Calculated properties

At the HSE06+D3 level, C12H8N4S2 in P2_1/c shows a theoretical min. direct gap of 1.19 eV, a mass density of 1.57 g/cm³ and an energy above the convex hull of competing phases of 338 meV per atom.
At the r2SCAN level, Sr2FeGaAsO3 in P4/nmm shows a cell volume per atom of 15.3 Å³ per atom.